DFT results

Crystal; Space group; Functional; Formation energy [eV/atom]
Sn2SSe3; P3m1; PBE+D3(BJ); -0.19